Calculated properties

r²SCAN predicts that an O vacancy near the interface of HfO2/SiO2 on Si0.75Ge0.25(001) strained to Si (1.2 Å into the amorphous SiO2 from interface 1, the upper (001) face of Si0.75Ge0.25 against SiO2, total charge 0, reaction: Si-Si + HF → Si-F + H-Si) (remark: one path at one site in one model; may include a change elsewhere in the stack; not checked against measurements) has an energy of the initial state relative to the neutral site alone and HF in the gas of -0.30 eV, an energy of the transition state relative to the neutral site alone and HF in the gas of 0.62 eV and an energy of the final state relative to the neutral site alone and HF in the gas of -2.65 eV.